DFT results

We ran DFT (PBEsol) on a neutral Os vacancy in Sr2TiOsO6 (space group Fm-3m) (40-atom cell, from the pure elements) (remark: doubtful) and found that its formation enthalpy is 3.03 eV.
When a slab model of the (110) surface of MgTaPt2 (approximately 12 Å thick) is calculated with HSE06 hybrid DFT, the vacuum work function is 4.46 eV.
We ran r2SCAN+D3(BJ)-ATM on a neutral O vacancy (next to 2 Ru) in Ba3CaRu2O9 (space group P63/mmc) (30-atom cell, from the pure elements) (remark: not the ground state; doubtful: the cells may be in different spin or electronic states, so their differences needn't come from the stated change) and found that its formation enthalpy is 3.39 eV.
We ran vdW-DF-C09 on a Ge dopant on a Si site in hexagonal CoAl6Si2 (space group P-62m) (8.33% Ge substitution) and found that its density of states within about 0.4 eV of the Fermi energy is 0.262 states/eV per atom.